Calculated properties

| formula | system | method | remark | result |
|---|---|---|---|---|
| CH3CH2I* → C2H5* + I* on Rh(111) at a MeCp precoverage of 1.9 nm⁻² | 1.57 nm² cell | harmonic transition-state theory on RPBE//rev-vdW-DF2 | the reactant is unbound in this method, so this means little | log₁₀ of the forward rate constant k_f (s⁻¹) at 200 °C 8.1; log₁₀ of the forward rate constant k_f (s⁻¹) at 300 °C 9.0; log₁₀ of the forward rate constant k_f (s⁻¹) at 400 °C 9.6 |
| HCOOH* → COOH* + H* on Ru(0001) with 1.3 chd per nm² | 1.59 nm² cell, chd: 1,3-cyclohexadiene | harmonic transition-state theory on rev-vdW-DF2 | this method missed its lab check on clean surfaces' barriers; the search may have missed a lower arrangement of the layer | log₁₀ of the forward rate constant k_f (s⁻¹) at 200 °C 11.8; log₁₀ of the forward rate constant k_f (s⁻¹) at 300 °C 11.9; log₁₀ of the forward rate constant k_f (s⁻¹) at 400 °C 12.0; lg(k_rev/s⁻¹) at 300 °C, site-normalised, unit coverages 4.4 |
| CF3CHO(a) → CF3CO(a) + H(a) on the Ir(111) surface with a preadsorbed nitrogen density of 3.9 atoms/nm² | 1.03 nm² cell | harmonic transition-state theory on optB88-vdW//rev-vdW-DF2 | the same calculation in rev-vdW-DF2 missed its lab check on clean surfaces' barriers | log₁₀ of the forward rate constant k_f (s⁻¹) at 200 °C 11.3; log₁₀ of the forward rate constant k_f (s⁻¹) at 300 °C 11.5; log₁₀ of the forward rate constant k_f (s⁻¹) at 400 °C 11.7; lg(k_rev/s⁻¹) at 300 °C, site-normalised, unit coverages 6.5 |